Computed values

Formula & Case & Theory & Remark & E$_V$-referenced ε(+2/0) of bixbyite In$_2$O$_3$ [eV] \\
\hline
O vacancy near the amorphous-Al$_2$O$_3$/bixbyite-In$_2$O$_3$(001) interface & 0.0 Å into the bixbyite In2O3 from interface 1 & HISS & one site in one model; the same calculation in HSE06 missed its lab check & 2.91 \\